DFT results

N adatom on Ir(111) precovered with 2.9 CH2CHCH2 per nm², in-plane cell area 1.03 nm²
functional: rev-vdW-DF2
net Bader charge on the adsorbate: -0.81 e
work function change on adsorption: 0.07 eV
highest harmonic wavenumber of the adsorbate: 548 cm-1

MgCp2 adsorbed on amorphous HfO2 with 6.7 F per nm², molecularly adsorbed at 0.84 per nm²
functional: r²SCAN+rVV10
remark: partly dissociated, with a bond stretched by over 18%; one small patch, and a learned potential made the glass; the surface is metastable, as it has a lower form; a bond of the surface opens
net Bader charge on the adsorbate: 0.26 e
vacuum level shift on adsorption: 0.14 eV